Computed values

At the r2SCAN level, a neutral As-on-Fe antisite in FeZrAs2 in P4/nmm (32-atom cell, from the pure elements) shows an E_f of 2.76 eV.